{"formula": "In6Pd3Ca", "sg": "P21/m", "xc": "r²SCAN", "ρλ along the worst axis [×10⁻¹⁶ Ω m²]": 26.7}